Computed values

compound; space group; system; method; remark; result
pristine AlN (10-10) facet; -; "Al atom (in C4H10Al; bonded to 2 C, and to 2 N of the surface) of reacted AlEt3 (split into C4H10Al (on Al and N) and C2H5 (on Al)), coverage 1.08 × 10¹⁴ cm⁻²"; r2SCAN on r2SCAN+rVV10 geometries; other products may be lower; "Bader atomic charge q(Al) in the electronic ground state 2.32 e; final-state Bader charge of Al, including the core-hole charge 2.33 e; gain in QTAIM electron population of the adsorbate due to the core hole (exaggerates the charge transfer) 0.42"
α-Al2O3; R-3c; nearest-neighbor Hf_Al–v_O pair, charge state -3; r²SCAN; -; "q_Bader(Al) for one atom 1.8 Å from the defect center 1.52 e; q_Bader(Al) for one atom 2.1 Å from the defect center 1.55 e; q_Bader(Al) for one atom 2.2 Å from the defect center 1.71 e; q_Bader(O) for one atom 2.3 Å from the defect center -1.61 e; average Bader charge of 2 O atoms 2.4 Å from the defect center -1.61 e; q_Bader(O) for one atom 2.5 Å from the defect center -1.64 e"